Simulation summary

cubic HfN (space group Fm-3m, No. 225), in tension along [111], other stresses relaxed / RPBE (remark: the same calculation in r2SCAN missed its lab check; in r2SCAN an instability sets in before the peak) / ideal tensile strength (first maximum of the true stress): 86.1 GPa
cubic RuTi (space group Pm-3m, No. 221), Mg substitutional on Ru, rich limits set by the pure elements or spontaneous vacancies, ignoring other compounds / PBEsol on r²SCAN geometries (remark: not checked against measurements) / defect formation energy of dissolved Mg, Ru-rich chemical potentials, bulk Mg reference: 2.20 eV / defect formation energy of dissolved Mg, Ti-rich chemical potentials, bulk Mg reference: 0.69 eV
hydroxylated m-HfO2(-111) with 2.3 terminal and 2.3 bridging OH per nm², reaction O-H* + Si2H6 → O-SiH3* + SiH4 (first ligand exchange), 1.31 nm² cell / transition-state theory on rev-vdW-DF2//r²SCAN+rVV10 (remark: r2SCAN+rVV10 missed its lab check on barriers) / log_10 r for barrier crossing from the gas phase (r in s⁻¹ per unoccupied site, p = 1 Torr, T = 100 °C): -2.0 / log_10 r for barrier crossing from the gas phase (r in s⁻¹ per unoccupied site, p = 1 Torr, T = 200 °C): -1.5 / log_10 r for barrier crossing from the gas phase (r in s⁻¹ per unoccupied site, p = 1 Torr, T = 300 °C): -1.1 / log_10 r for barrier crossing from the gas phase (r in s⁻¹ per unoccupied site, p = 1 Torr, T = 400 °C): -0.8 / log10 of the rate constant (s⁻¹) for reaction from the adsorbed state at 100 °C: 1.5 / log10 of the rate constant (s⁻¹) for reaction from the adsorbed state at 200 °C: 3.7
gas-phase silyl group transfer between MoOF4 and SiHCl3 producing MoO(SiCl3)F3 and HF / ωB97X-D3(BJ) / Mo-Si bond length in the first product (bond formed by the reaction): 2.54 Å / Mo–Si Mayer bond order in the first product (new bond): 0.88 / Hirshfeld atomic charge of molybdenum in product 1: 0.92 e / H–F internuclear separation for the new bond in the second-listed product: 0.93 Å / Mayer bond index for the H-F bond formed in the second product: 0.97
heavily Mn-doped 4H-SiC (P6_3mc) with 6.25% substitution on the Si sublattice (3.0×10²¹ cm⁻³), periodic array of neutral dopants, site beside 4 C (quasi-cubic), at the undoped r2SCAN lattice, site symmetry 3m, no spin-orbit coupling / r2SCAN meta-GGA (remark: not checked against measurements; another form is close in energy, and other methods may prefer it) / theoretical mean energy of the third-lowest majority-spin impurity band in the gap above the valence band edge: 1.94 eV / theoretical bottom of the third-lowest majority-spin impurity band in the gap (above the valence band edge): 1.74 eV / theoretical top of the third-lowest majority-spin impurity band in the gap (above the valence band edge): 2.17 eV / occupation of the third-lowest majority-spin in-gap impurity band: 0.0 % / share on Mn of the third-lowest majority-spin impurity band in the gap: 44 % / share on Mn's neighbors of the third-lowest majority-spin impurity band in the gap: 37 %
splitting of CCHCHC(O)CCHCHC* into co-products CCHCHCCO* and CHCHC* on the (111) face of platinum / rev-vdW-DF2 / carbon–carbon distance in the transition structure (bond being broken): 2.29 Å / abs(ν_imag) at the TS, rigid slab: 405 cm-1 / net charge on the adsorbate at the saddle point (Bader partitioning): -0.40 e / change in forward activation energy on including zero-point energy: -0.06 eV
tetragonal PTa (space group I4_1md, No. 109), substrate-free layer, 1.14 nm thick, parallel to the (001) plane, 8 atomic layers, unlike faces with the top one Ta-terminated, with 9 O atoms/nm² adsorbed in an ordered layer on the top face / r2SCAN meta-GGA (remark: this method missed its lab check on elements' work functions) / average work function of the top and bottom surfaces: 5.45 eV
excess argon atom in a-Ta2N, mean over cells, without zero-point energy / r2SCAN meta-GGA (remark: not checked against measurements; the glass itself settled at a site, which makes this unsure; the chain of hops may not join up in DFT; a most stable site has a host atom moved to another place, and a lower one may have been missed; leaves out a cell with no converged saddle; for H in metallic glasses such barriers are mostly above the measured ones; a learned potential made the glass) / diffusion barrier: 5.41 eV
amorphous-phase Ga2O3, O atom (neighbours Ga at 1.81 Å (which has 4 O), Ga at 1.91 Å (6 O), Ga at 1.95 Å (5 O)), defect-free, quenched sample 5, 1 eV broadening, energy scale calibrated to ZnO's measured peak / r²SCAN with half a core hole (remark: such values missed their lab check; a learned potential made the glass) / E_onset (O K-edge, σ = 0.25 Mb): 532.83 eV / spectral centroid E_c of the oxygen K-edge absorption in the range 528 to 548 eV: 539.73 eV / X-ray absorption peak energy E_p (O K edge, 1st of 4 peaks): 535.5 eV / E_peak (O K-edge XAS, 2nd of 4 peaks): 537.4 eV / O K-edge absorption peak energy (3rd of 4 peaks): 539.4 eV / 4th peak energy in O K-XANES (of 4 peaks): 541.9 eV
GaN, Zn substitutional on Ga complexed with an interstitial Be atom, charge +1, Cs symmetry, atom: the defect's Be, with 3 N, 1 Zn and 3 Ga as neighbours / r2SCAN meta-GGA / on-site force constant along the stiffest axis (all other atoms fixed): 20.4 eV/Å² / on-site IFC (intermediate axis, other atoms fixed): 14.0 eV/Å² / self-force constant along the softest principal axis with the rest of the lattice frozen: 7.78 eV/Å²
alpha-Al2O3, Ir substitutional on Al, charge -1, spin 1/2, about C1 symmetry, nucleus: Al with 6 O at 1.82 to 2.03 Å, 2.75 Å from the atom with the most spin / HSE06 hybrid DFT (remark: the isotropic part lacks core polarization) / isotropic component of the aluminum-27 hyperfine interaction: -5.62 MHz / ²⁷Al anisotropic hyperfine constant b (A∥ = a + 2b): 0.74 MHz
ZnSe (F-43m) with Ga on 1.56% of the Zn sites (3.4×10²⁰ cm⁻³), periodic array of neutral dopants, at the undoped r2SCAN lattice, no spin-orbit coupling / TASK on r²SCAN geometries (remark: not checked against measurements; its carriers are neither clearly free nor bound) / spin magnetic moment per dopant atom: 0.93 μ_B / μ(Ga): 0.32 μ_B / moment carried by the atoms neighbouring gallium: 0.24 μ_B